Calculations on copper substituting for Co at the Σ9 (221)[1-10] symmetric tilt grain boundary in fluorite CoSi2 (solute coverage of 2.36 nm⁻²) with r2SCAN yield a shortest Cu-Si distance of 2.25 Å, a shortest Cu-Co distance of 2.80 Å, a Bader charge of the Cu solute of -0.82 e and an expansion normal to the boundary, relative to the clean one of 0.05 Å.